Al3Cu [C2/m], neutral aluminum-on-copper antisite (Al_Cu), 48-atom cell, Cu-rich | PBEsol (remark: doubtful) | defect formation energy: 0.3 eV
TaP4 [C2/c], neutral missing phosphorus atom (V_P) (next to 3 P and 1 Ta), 30-atom cell | PBEsol | average outward displacement of the defect's nearest neighbors: -0.048 Å | largest displacement magnitude among host-lattice atoms: 0.361 Å